According to r²SCAN, Ni4Pd2Pt3 (No. 12) has a calculated Eg^SOC of 0.00 eV.
At the HSE06 level, Mg3Rh3Bi (No. 166) shows a calculated Eg^SOC of 0.00 eV.
At the r²SCAN level, VCoRhPt (No. 47) shows a calculated Eg^SOC of 0.00 eV.
According to r²SCAN, Y3Mn2Sn7 (No. 65) has a calculated Eg^SOC of 0.00 eV.